DFT results

aqueous [Si(OH)₄] complex, tetrahedral, singlet
functional: ωB97M-V/SMD//B3LYP-D4 with no outer waters
bond order between silicon and coordinated OH⁻ from Wiberg analysis: 0.75